Calculated properties

* N on O's site with added H near the interface of amorphous SiO₂ on amorphous InGaZnO₄ (model 2), 3.5 Å into the a-InGaZnO₄ from interface 2: DFT-r2SCAN (remark: one site in one model; shallow levels aren't counted; the passivant doesn't stay bonded at the defect; a charge that is stable in HSE06 wasn't tried in r2SCAN) stable charge state at the a-InGaZnO₄ VBM 1 e, defect charge state with the Fermi level at the conduction band edge of amorphous InGaZnO₄ 0.00 e
* substitutional Zn on an Hf site near the amorphous HfO₂/amorphous InGaZnO₄ interface, 2.6 Å from interface 2 in a-HfO₂, coordinated by 6 O: HISS (remark: one site in one model; shallow levels aren't counted; includes a wider rearrangement of the stack) stable charge state at the a-InGaZnO₄ VBM 2 e, defect charge state with the Fermi level at the conduction band edge of amorphous InGaZnO₄ -2 e